According to HSE06 on r2SCAN geometries, Fe on B's site at the As core of the 90° Shockley partial in BAs (F-43m) (Burgers vector 1/6⟨112⟩, line along ⟨110⟩, glide plane (111), core structure: glide set, with the double-period reconstruction, one defect per 13.5 Å of line) (remark: the same calculation in r2SCAN missed its lab check in Si; the core shifts or is rebuilt, so it depends on the defects' spacing; includes the potential of a charged line, which depends on the cell) has a binding energy of the defect to the dislocation, positive for attraction, Fermi level 46% of the way from VBM to CBM, charge state -2 at the core vs -1 in the bulk of 2.79 eV and an E_b to the dislocation (q = -2, E_b > 0 attractive) of 3.91 eV.

According to r2SCAN on PBEsol geometries, Ir on Au's site at the 1/2⟨110⟩ 60° dislocation in Au (Fm-3m) (Burgers vector 1/2⟨110⟩, line along ⟨110⟩, glide plane (111), one defect per 8.7 Å of line) (remark: this method missed its lab check in other metals) has a dislocation binding energy E_b (E_b > 0 means attraction) of 0.06 eV.

At the HSE06 on r2SCAN geometries level, Sn on In's site at the P core of the 30° Shockley partial in InP (F-43m) (Burgers vector 1/6⟨112⟩, line along ⟨110⟩, glide plane (111), core structure: glide set, with its core atoms paired along the line, one defect per 16.7 Å of line) (remark: the same calculation in r2SCAN missed its lab check in Si; includes the potential of a charged line, which depends on the cell) shows a defect–dislocation binding energy at E_F = E_V + 0.55 eV, positive for attraction of 0.02 eV and a defect–dislocation binding energy at E_F = E_V + 1.29 eV, positive for attraction of 0.53 eV.

According to dielectric-dependent r2SCAN hybrid on r2SCAN geometries, Ar interstitial at the 90° Shockley partial dislocation in Si (Fd-3m, No. 227) (Burgers vector 1/6⟨112⟩, line along ⟨110⟩, glide plane (111), core structure: glide set, with the single-period reconstruction, one defect per 15.4 Å of line) (remark: the same calculation in r2SCAN missed its lab check; the clean core has a lower form, which was corrected for) has an E_b to the dislocation (q = 0, E_b > 0 attractive) of 3.07 eV.

At the r2SCAN meta-GGA level, Si-site Ni in the core of the 90° Si-core Shockley partial in SiC (F-43m, No. 216) (Burgers vector 1/6⟨112⟩, line along ⟨110⟩, glide plane (111), core structure: glide set, with the double-period reconstruction, one defect per 12.3 Å of line) (remark: this method missed its lab check in Si) shows a binding energy to the dislocation (positive = attractive) for a mid-gap Fermi level, charge state 0 at the core and -1 in the bulk of 2.49 eV, an E_b to the dislocation (q = +2, E_b > 0 attractive) of 3.26 eV, an E_b to the dislocation (q = +1, E_b > 0 attractive) of 2.75 eV, an E_b to the dislocation (q = 0, E_b > 0 attractive) of 2.49 eV and an E_b to the dislocation (q = -1, E_b > 0 attractive) of 1.92 eV.

At the r2SCAN meta-GGA level, Cu_Ge at the 90° Shockley partial in Ge (Fd-3m, No. 227) (Burgers vector 1/6⟨112⟩, line along ⟨110⟩, glide plane (111), core structure: glide set, with the single-period reconstruction, one defect per 16.1 Å of line) (remark: this method missed its lab check in Si; the clean core has a lower form, which was corrected for) shows a defect–dislocation binding energy at E_F = E_V + 0.02 eV, positive for attraction of 1.04 eV and a defect–dislocation binding energy at E_F = E_V + 0.25 eV, positive for attraction of 1.08 eV.

At the HSE06 on r2SCAN geometries level, Al on Cd's site at the Cd core of the Frank partial of interstitial type in CdTe (F-43m, No. 216) (Burgers vector b = 1/3⟨111⟩, dislocation line ∥ ⟨110⟩, stacking fault plane (111), most stable core found, defect spacing along the line 18.5 Å) (remark: the same calculation in r2SCAN missed its lab check in Si; includes the potential of a charged line, which depends on the cell) shows an E_b to the dislocation (q = +1, E_b > 0 attractive) of 0.56 eV.

At the r2SCAN meta-GGA level, the Ga vacancy at the Sb-core 90° Shockley partial in GaSb (F-43m, No. 216) (Burgers vector 1/6⟨112⟩, line along ⟨110⟩, glide plane (111), core structure: glide set, with the double-period reconstruction, one defect per 17.3 Å of line) (remark: this method missed its lab check in Si; includes the potential of a charged line, which depends on the cell) shows a defect–dislocation binding energy at E_F = E_V + 0.07 eV, positive for attraction of 1.25 eV and a defect–dislocation binding energy at E_F = E_V + 0.35 eV, positive for attraction of 1.54 eV.

At the HSE06 on r2SCAN geometries level, interstitial Cu at the threading edge (a-type) dislocation in GaN (P63mc) (Burgers vector 1/3⟨11-20⟩, line along [0001], glide plane (1-100), core structure: 8 ring, one defect per 10.4 Å of line) (remark: the same calculation in r2SCAN missed its lab check in Si; the clean core has a lower form, which was corrected for; the core shifts or is rebuilt, so it depends on the defects' spacing) shows a defect–dislocation binding energy at E_F = E_V + 0.65 eV, positive for attraction of 4.28 eV and a defect–dislocation binding energy at E_F = E_V + 2.84 eV, positive for attraction of 5.80 eV.

According to r2SCAN on PBEsol geometries, substitutional In (Ta site) at the 1/2⟨111⟩ dislocation of edge character in Ta (Im-3m, No. 229) (dislocation with b = 1/2⟨111⟩ lying along ⟨112⟩ in the (110) slip plane, defect–image distance 8.0 Å along the line) (remark: this method missed its lab check) has a dislocation binding energy E_b (E_b > 0 means attraction) of 0.13 eV.

At the HSE06 on r2SCAN geometries level, interstitial Zn at the core of the 90° Shockley partial dislocation with As core atoms in AlAs (F-43m, No. 216) (Burgers vector 1/6⟨112⟩, line along ⟨110⟩, glide plane (111), core structure: glide set, with the double-period reconstruction, one defect per 16.1 Å of line) (remark: the same calculation in r2SCAN missed its lab check in Si; the core shifts or is rebuilt, so it depends on the defects' spacing; includes the potential of a charged line, which depends on the cell) shows a binding energy to the dislocation (positive = attractive) for a mid-gap Fermi level, charge state -2 at the core and +2 in the bulk of 1.87 eV.

At the DFT (PBEsol) level, substitutional W (Nb site) at the 1/2⟨111⟩ dislocation of screw character in Nb (Im-3m, No. 229) (slip vector 1/2⟨111⟩, line sense along ⟨111⟩, one defect per 8.5 Å of dislocation length) (remark: the same calculation in r2SCAN missed its lab check in other metals; only the best place tried, as it's hardly bound or is repelled) shows a dislocation binding energy E_b (E_b > 0 means attraction) of -0.02 eV.